Simulation summary

crystal & space group & system & method & remark & result \\
\hline
monoclinic ThCu$_{2}$K$_{2}$S$_{4}$ & C2/m & n-type conduction & r²SCAN + spin-orbit coupling & The undoped crystal's own electrons and holes change the coefficient by 10 μV/K or more up to 10¹⁸ per cm³ at 900 K, and the second set's often at heavier doping and lower temperature too. Those values hang on the gap, and on giving electrons and holes the same relaxation time. r2SCAN usually makes a gap too narrow. HSE06 gives these bands a gap of 1.95 eV & absolute Seebeck coefficient S(T = 900 K) at doping level N = 1e+18 cm⁻³ -650 μV/K; absolute Seebeck coefficient S(T = 900 K) at doping level N = 1e+19 cm⁻³ -465 μV/K; absolute Seebeck coefficient S(T = 900 K) at doping level N = 1e+20 cm⁻³ -267 μV/K; absolute Seebeck coefficient S(T = 900 K) at doping level N = 1e+21 cm⁻³ -80 μV/K \\
rhombohedral DyKS$_{2}$ & R-3m & hole carriers & r²SCAN + spin-orbit coupling & - & absolute Seebeck coefficient S(T = 900 K) at doping level N = 1e+18 cm⁻³ 711 μV/K; absolute Seebeck coefficient S(T = 900 K) at doping level N = 1e+19 cm⁻³ 513 μV/K; absolute Seebeck coefficient S(T = 900 K) at doping level N = 1e+20 cm⁻³ 320 μV/K; absolute Seebeck coefficient S(T = 900 K) at doping level N = 1e+21 cm⁻³ 158 μV/K \\
tetragonal AlTh$_{2}$H$_{4}$ & I4/mcm & n-type conduction & r²SCAN + spin-orbit coupling & The undoped crystal's own electrons and holes change the coefficient by 10 μV/K or more up to 10²¹ per cm³ at 300 K, up to 10²¹ at 600 K and up to 10²¹ at 900 K, and the second set's often at heavier doping and lower temperature too. Those values, of which some even have their sign reversed, hang on the overlap, and on giving electrons and holes the same relaxation time. r2SCAN can close a real gap. HSE06 gives these bands no gap & absolute Seebeck coefficient S(T = 900 K) at doping level N = 1e+18 cm⁻³ 3 μV/K; absolute Seebeck coefficient S(T = 900 K) at doping level N = 1e+19 cm⁻³ 3 μV/K; absolute Seebeck coefficient S(T = 900 K) at doping level N = 1e+20 cm⁻³ 3 μV/K; absolute Seebeck coefficient S(T = 900 K) at doping level N = 1e+21 cm⁻³ 0 μV/K \\
triclinic C$_{4}$H$_{12}$F$_{2}$Ga$_{2}$N$_{2}$O$_{8}$P$_{2}$ & P-1 & n-type conduction & HSE06 + spin-orbit coupling & - & absolute Seebeck coefficient S(T = 900 K) at doping level N = 1e+18 cm⁻³ -595 μV/K; absolute Seebeck coefficient S(T = 900 K) at doping level N = 1e+19 cm⁻³ -398 μV/K; absolute Seebeck coefficient S(T = 900 K) at doping level N = 1e+20 cm⁻³ -208 μV/K; absolute Seebeck coefficient S(T = 900 K) at doping level N = 1e+21 cm⁻³ -59 μV/K \\
gamma-DyH$_{3}$ & - & hole carriers & r²SCAN + spin-orbit coupling & The undoped crystal's own electrons and holes change the coefficient by 10 μV/K or more up to 10¹⁹ per cm³ at 300 K, up to 10¹⁹ at 600 K and up to 10²⁰ at 900 K, and the second set's often at heavier doping and lower temperature too. Those values hang on the gap, and on giving electrons and holes the same relaxation time. r2SCAN can close a real gap. In the DFT code and without spin-orbit coupling, HSE06 gives these bands a gap of 0.22 eV & absolute Seebeck coefficient S(T = 900 K) at doping level N = 1e+18 cm⁻³ 15 μV/K; absolute Seebeck coefficient S(T = 900 K) at doping level N = 1e+19 cm⁻³ 35 μV/K; absolute Seebeck coefficient S(T = 900 K) at doping level N = 1e+20 cm⁻³ 106 μV/K \\
cubic TlNaCs$_{2}$F$_{6}$ & Fm-3m & n-type conduction & HSE06 + spin-orbit coupling & - & absolute Seebeck coefficient S(T = 900 K) at doping level N = 1e+18 cm⁻³ -600 μV/K; absolute Seebeck coefficient S(T = 900 K) at doping level N = 1e+19 cm⁻³ -403 μV/K; absolute Seebeck coefficient S(T = 900 K) at doping level N = 1e+20 cm⁻³ -212 μV/K; absolute Seebeck coefficient S(T = 900 K) at doping level N = 1e+21 cm⁻³ -65 μV/K \\
trigonal HgAs$_{2}$ & P-3m1 & hole carriers & HSE06 + spin-orbit coupling & - & absolute Seebeck coefficient S(T = 900 K) at doping level N = 1e+18 cm⁻³ -66 μV/K; absolute Seebeck coefficient S(T = 900 K) at doping level N = 1e+19 cm⁻³ 25 μV/K; absolute Seebeck coefficient S(T = 900 K) at doping level N = 1e+20 cm⁻³ 182 μV/K; absolute Seebeck coefficient S(T = 900 K) at doping level N = 1e+21 cm⁻³ 57 μV/K \\
δ-GeS$_{2}$ & I4$_{1}$/acd & n-type conduction & r²SCAN + spin-orbit coupling & - & absolute Seebeck coefficient S(T = 900 K) at doping level N = 1e+18 cm⁻³ -675 μV/K; absolute Seebeck coefficient S(T = 900 K) at doping level N = 1e+19 cm⁻³ -477 μV/K; absolute Seebeck coefficient S(T = 900 K) at doping level N = 1e+20 cm⁻³ -285 μV/K; absolute Seebeck coefficient S(T = 900 K) at doping level N = 1e+21 cm⁻³ -122 μV/K \\
hexagonal AlMgLa$_{3}$S$_{7}$ & P6$_{3}$ & n-type conduction & HSE06 + spin-orbit coupling & - & absolute Seebeck coefficient S(T = 900 K) at doping level N = 1e+18 cm⁻³ -656 μV/K; absolute Seebeck coefficient S(T = 900 K) at doping level N = 1e+19 cm⁻³ -458 μV/K; absolute Seebeck coefficient S(T = 900 K) at doping level N = 1e+20 cm⁻³ -263 μV/K; absolute Seebeck coefficient S(T = 900 K) at doping level N = 1e+21 cm⁻³ -95 μV/K \\
orthorhombic Ru$_{3}$Y$_{2}$Ge$_{5}$ & Ibam & hole carriers & r²SCAN + spin-orbit coupling & The undoped crystal's own electrons and holes change the coefficient by 10 μV/K or more up to 10²⁰ per cm³ at 300 K, up to 10²¹ at 600 K and up to 10²¹ at 900 K, and the second set's often at heavier doping and lower temperature too. Those values hang on the overlap, and on giving electrons and holes the same relaxation time. HSE06 gives these bands no gap & absolute Seebeck coefficient S(T = 900 K) at doping level N = 1e+18 cm⁻³ 10 μV/K; absolute Seebeck coefficient S(T = 900 K) at doping level N = 1e+19 cm⁻³ 10 μV/K; absolute Seebeck coefficient S(T = 900 K) at doping level N = 1e+20 cm⁻³ 11 μV/K; absolute Seebeck coefficient S(T = 900 K) at doping level N = 1e+21 cm⁻³ 20 μV/K \\
NaNb3O8 & Ibam & electrons & r²SCAN + spin-orbit coupling & - & absolute Seebeck coefficient S(T = 900 K) at doping level N = 1e+18 cm⁻³ -721 μV/K; absolute Seebeck coefficient S(T = 900 K) at doping level N = 1e+19 cm⁻³ -523 μV/K; absolute Seebeck coefficient S(T = 900 K) at doping level N = 1e+20 cm⁻³ -326 μV/K; absolute Seebeck coefficient S(T = 900 K) at doping level N = 1e+21 cm⁻³ -135 μV/K \\
CaHf(PO4)2 & C2/m & holes & r²SCAN + spin-orbit coupling & - & absolute Seebeck coefficient S(T = 900 K) at doping level N = 1e+18 cm⁻³ 823 μV/K; absolute Seebeck coefficient S(T = 900 K) at doping level N = 1e+19 cm⁻³ 624 μV/K; absolute Seebeck coefficient S(T = 900 K) at doping level N = 1e+20 cm⁻³ 426 μV/K; absolute Seebeck coefficient S(T = 900 K) at doping level N = 1e+21 cm⁻³ 224 μV/K \\
tetragonal Bi$_{2}$LuO$_{4}$I & P4/mmm & hole carriers & r²SCAN + spin-orbit coupling & - & absolute Seebeck coefficient S(T = 900 K) at doping level N = 1e+18 cm⁻³ 724 μV/K; absolute Seebeck coefficient S(T = 900 K) at doping level N = 1e+19 cm⁻³ 527 μV/K; absolute Seebeck coefficient S(T = 900 K) at doping level N = 1e+20 cm⁻³ 330 μV/K; absolute Seebeck coefficient S(T = 900 K) at doping level N = 1e+21 cm⁻³ 144 μV/K \\
orthorhombic Ga$_{2}$Na$_{2}$GeS$_{6}$ & Fdd2 & n-type conduction & HSE06 + spin-orbit coupling & - & absolute Seebeck coefficient S(T = 900 K) at doping level N = 1e+18 cm⁻³ -603 μV/K; absolute Seebeck coefficient S(T = 900 K) at doping level N = 1e+19 cm⁻³ -406 μV/K; absolute Seebeck coefficient S(T = 900 K) at doping level N = 1e+20 cm⁻³ -225 μV/K; absolute Seebeck coefficient S(T = 900 K) at doping level N = 1e+21 cm⁻³ -84 μV/K \\
tetragonal AgBO$_{2}$ & I-42d & n-type conduction & r²SCAN + spin-orbit coupling & - & absolute Seebeck coefficient S(T = 900 K) at doping level N = 1e+18 cm⁻³ -545 μV/K; absolute Seebeck coefficient S(T = 900 K) at doping level N = 1e+19 cm⁻³ -348 μV/K; absolute Seebeck coefficient S(T = 900 K) at doping level N = 1e+20 cm⁻³ -165 μV/K \\
monoclinic Y$_{3}$LiSi$_{2}$O$_{8}$F$_{2}$ & C2/c & n-type conduction & r²SCAN + spin-orbit coupling & - & absolute Seebeck coefficient S(T = 900 K) at doping level N = 1e+18 cm⁻³ -675 μV/K; absolute Seebeck coefficient S(T = 900 K) at doping level N = 1e+19 cm⁻³ -478 μV/K; absolute Seebeck coefficient S(T = 900 K) at doping level N = 1e+20 cm⁻³ -285 μV/K; absolute Seebeck coefficient S(T = 900 K) at doping level N = 1e+21 cm⁻³ -121 μV/K \\
monoclinic BiAg$_{2}$LaS$_{4}$ & P2/m & hole carriers & r²SCAN + spin-orbit coupling & The undoped crystal's own electrons and holes change the coefficient by 10 μV/K or more up to 10¹⁹ per cm³ at 900 K, and the second set's often at heavier doping and lower temperature too. Those values hang on the gap, and on giving electrons and holes the same relaxation time. r2SCAN usually makes a gap too narrow. HSE06 gives these bands a gap of 1.05 eV & absolute Seebeck coefficient S(T = 900 K) at doping level N = 1e+18 cm⁻³ 242 μV/K; absolute Seebeck coefficient S(T = 900 K) at doping level N = 1e+19 cm⁻³ 490 μV/K; absolute Seebeck coefficient S(T = 900 K) at doping level N = 1e+20 cm⁻³ 315 μV/K; absolute Seebeck coefficient S(T = 900 K) at doping level N = 1e+21 cm⁻³ 136 μV/K \\
tetragonal NbCu$_{2}$AgSe$_{4}$ & P-42m & hole carriers & HSE06 + spin-orbit coupling & - & absolute Seebeck coefficient S(T = 900 K) at doping level N = 1e+18 cm⁻³ 691 μV/K; absolute Seebeck coefficient S(T = 900 K) at doping level N = 1e+19 cm⁻³ 493 μV/K; absolute Seebeck coefficient S(T = 900 K) at doping level N = 1e+20 cm⁻³ 299 μV/K; absolute Seebeck coefficient S(T = 900 K) at doping level N = 1e+21 cm⁻³ 129 μV/K \\
BaMg5Sb4 & P-3m1 & electrons & HSE06 + spin-orbit coupling & - & absolute Seebeck coefficient S(T = 900 K) at doping level N = 1e+18 cm⁻³ -344 μV/K; absolute Seebeck coefficient S(T = 900 K) at doping level N = 1e+19 cm⁻³ -409 μV/K; absolute Seebeck coefficient S(T = 900 K) at doping level N = 1e+20 cm⁻³ -225 μV/K; absolute Seebeck coefficient S(T = 900 K) at doping level N = 1e+21 cm⁻³ -72 μV/K \\
monoclinic TaTiLaO$_{6}$ & C2 & n-type conduction & r²SCAN + spin-orbit coupling & The electrons are so heavy that they may hop rather than move in bands, which the calculation assumes & absolute Seebeck coefficient S(T = 900 K) at doping level N = 1e+18 cm⁻³ -852 μV/K; absolute Seebeck coefficient S(T = 900 K) at doping level N = 1e+19 cm⁻³ -654 μV/K; absolute Seebeck coefficient S(T = 900 K) at doping level N = 1e+20 cm⁻³ -455 μV/K; absolute Seebeck coefficient S(T = 900 K) at doping level N = 1e+21 cm⁻³ -258 μV/K \\
tetragonal GaRh$_{2}$Ta$_{2}$Sb & I-42d & n-type conduction & r²SCAN + spin-orbit coupling & The undoped crystal's own electrons and holes change the coefficient by 10 μV/K or more up to 10¹⁸ per cm³ at 900 K, and the second set's often at heavier doping and lower temperature too. Those values hang on the gap, and on giving electrons and holes the same relaxation time. HSE06 gives these bands a gap of 1.27 eV & absolute Seebeck coefficient S(T = 900 K) at doping level N = 1e+18 cm⁻³ -502 μV/K; absolute Seebeck coefficient S(T = 900 K) at doping level N = 1e+19 cm⁻³ -411 μV/K; absolute Seebeck coefficient S(T = 900 K) at doping level N = 1e+20 cm⁻³ -224 μV/K; absolute Seebeck coefficient S(T = 900 K) at doping level N = 1e+21 cm⁻³ -75 μV/K \\
CsTh2(PO4)3 & C2/c & holes & r²SCAN + spin-orbit coupling & - & absolute Seebeck coefficient S(T = 900 K) at doping level N = 1e+18 cm⁻³ 790 μV/K; absolute Seebeck coefficient S(T = 900 K) at doping level N = 1e+19 cm⁻³ 591 μV/K; absolute Seebeck coefficient S(T = 900 K) at doping level N = 1e+20 cm⁻³ 393 μV/K; absolute Seebeck coefficient S(T = 900 K) at doping level N = 1e+21 cm⁻³ 198 μV/K \\
CaCl2-type CaBr$_{2}$ & - & hole carriers & r²SCAN + spin-orbit coupling & - & absolute Seebeck coefficient S(T = 900 K) at doping level N = 1e+18 cm⁻³ 776 μV/K; absolute Seebeck coefficient S(T = 900 K) at doping level N = 1e+19 cm⁻³ 578 μV/K; absolute Seebeck coefficient S(T = 900 K) at doping level N = 1e+20 cm⁻³ 384 μV/K; absolute Seebeck coefficient S(T = 900 K) at doping level N = 1e+21 cm⁻³ 213 μV/K \\
CTAS (TaAl$_{3}$Ca$_{3}$Si$_{2}$O$_{14}$) & - & n-type conduction & HSE06 + spin-orbit coupling & - & absolute Seebeck coefficient S(T = 900 K) at doping level N = 1e+18 cm⁻³ -792 μV/K; absolute Seebeck coefficient S(T = 900 K) at doping level N = 1e+19 cm⁻³ -593 μV/K; absolute Seebeck coefficient S(T = 900 K) at doping level N = 1e+20 cm⁻³ -394 μV/K; absolute Seebeck coefficient S(T = 900 K) at doping level N = 1e+21 cm⁻³ -190 μV/K \\